{"formula": "electron-induced heterolytic cleavage PHF₂ → PHF⁺ + F⁻ in the gas phase", "xc": "ωB97M-V//ωB97X-D3(BJ)", "remark": "not checked against measurements", "thermodynamic threshold (T = 0 K) [eV]": 11.14}
{"formula": "adsorbed RuO₃ on Ru(0001)", "xc": "optB88-vdW//rev-vdW-DF2", "remark": "the same calculation in rev-vdW-DF2 missed its lab check on binding energies", "harmonic Gibbs free energy of adsorption at 10 Pa and 200 °C [eV]": -3.44, "harmonic Gibbs free energy of adsorption at 10 Pa and 300 °C [eV]": -3.15, "harmonic Gibbs free energy of adsorption at 10 Pa and 400 °C [eV]": -2.87}
{"formula": "a shorted capacitor of wurtzite Al0.67Sc0.33N (0001) between Mo(110) electrodes", "case": "8 cation planes thick, ordered alloy with zigzag chains of the rarer cation, bcc Mo strained to fit the film, abrupt single-domain model, with 1 N added for each outermost cation at its top interface, polarized away from the top interface, at the interface that the polarization points away from", "xc": "r2SCAN+rVV10", "remark": "not checked against measurements; an electrode reconstructed", "areal density of N(film)–Mo(electrode) contacts [per nm²]": 57.9, "shortest contact distance between film N and electrode Mo atoms [Å]": 1.94, "⟨d⟩ of N(film)–Mo(electrode) contacts [Å]": 2.09, "areal density of Al(film)–Mo(electrode) contacts [per nm²]": 8.4, "shortest contact distance between film Al and electrode Mo atoms [Å]": 2.65, "⟨d⟩ of Al(film)–Mo(electrode) contacts [Å]": 3.07}
{"formula": "C₂H₂* dissociation to CHC* + H* over Si-terminated TiSi(210) (lattice constants b < c < a)", "xc": "harmonic transition-state theory on RPBE//rev-vdW-DF2", "log10 k_fwd (s⁻¹) at 200 °C": 0.0, "log10 k_fwd (s⁻¹) at 300 °C": 2.3, "log10 k_fwd (s⁻¹) at 400 °C": 4.0, "log10 of the reverse rate constant in s⁻¹ at 300 °C, per site at unit coverages": 7.4, "reactive sticking coefficient at 300 °C (log10)": -0.1}
{"formula": "reaction C2H4* → 2 CH2* on Si-terminated MnP-type RhSi(011) (axes b < a < c)", "xc": "optB88-vdW//rev-vdW-DF2", "remark": "the same calculation in rev-vdW-DF2 missed its lab check", "Ea from the adsorbed reactant [eV]": 1.76, "transition-state energy referenced to the vapor-phase reactant [eV]": 0.69}
{"formula": "process AsH₂I(g) + e⁻ → AsH₂(g) + I⁺(g) + 2e⁻", "xc": "r2SCAN-D4//ωB97X-D3(BJ)", "remark": "not checked against measurements", "thermodynamic threshold (T = 0 K) [eV]": 12.43}
{"formula": "4H-silicon carbide", "sg": "P6₃mc", "case": "interstitial W atom, spin state with total moment 0 μB for defect charge +2 and 1 μB for defect charge +1", "xc": "HSE06", "remark": "such energies were too low in their lab check", "vertical emission energy for radiative capture of an electron by the defect in charge state +2 [eV]": 1.47, "vertical excitation energy from the defect level to the CBM, initial charge state +1 [eV]": 2.36, "vertical photoluminescence energy for hole capture at charge +1 [eV]": 0.78, "vertical photoionization energy for hole emission from charge state +2 [eV]": 1.67}
{"formula": "a-InGaZnO₄ cooled at a rate of 270 × 10¹² K/s", "case": "Ga atom (bonded to 5 O; 3.12 Å from the defect) at interstitial H (charge -1; as a hydroxyl; nearest metals In at 2.6 Å, In at 2.7 Å, Ga at 2.8 Å, In at 2.8 Å and In at 3.0 Å)", "xc": "LAK on r2SCAN geometries", "remark": "such values missed their lab check; a learned potential made the glass; metals trap two of the electrons, and in HSE06 such forms are almost never as stable as charge +1; includes a lasting rearrangement of the glass", "⁷¹Ga NMR quadrupolar coupling parameter C_Q [MHz]": -17.2}
{"formula": "gaseous Ru(NMe2)2", "case": "name: bis(dimethylamido)ruthenium", "xc": "ωB97M-V//ωB97X-D3(BJ)", "remark": "not checked against measurements; a ground state's spin is unsure", "AEA [eV]": 0.98, "vertical electron detachment energy of the anion [eV]": 1.26}
{"formula": "wurtzite ZnO", "sg": "P63mc", "case": "As on O's site, neutral, 1 unpaired electron, 1e20 defects/cm³, 300 K, relaxation-time approximation", "xc": "r2SCAN + T-matrix and Boltzmann transport", "remark": "this method missed its lab check; leaves out scattering by the defect's spin or reorientation", "phonon frequency at 50% thermal conductivity accumulation [THz]": 2.6, "phonon mean free path at 50% cumulative thermal conductivity [nm]": 42}
{"formula": "initially clean m-HfO₂(001) with 5.7 HBr/nm² adsorbed (rearranged structure)", "case": "removal of one surface atom as HfBr4(g), 1.05 nm² surface cell", "xc": "rev-vdW-DF2//r2SCAN+rVV10", "remark": "not checked against measurements; a rebuilt layer, which a real surface needn't reach; an upper bound", "lowest removal energy found among the sites, with any ligands supplied by the surface [eV]": 3.32}
{"formula": "brookite TiO2 with 2 Zn for Ti and 2 O vacancies in 8 formula units", "case": "lowest arrangement found, stress-free, space group P21", "xc": "r2SCAN+rVV10", "remark": "not checked against measurements; the brookite cell's phonons weren't tested", "shortest crystallographic axis length [Å]": 5.225, "middle value of the three lattice constants [Å]": 5.552, "maximum lattice parameter [Å]": 9.733, "unit-cell volume per formula unit (V/Z) [Å^3]": 34.94, "maximum displacement d_max from ideal sites [Å]": 1.30}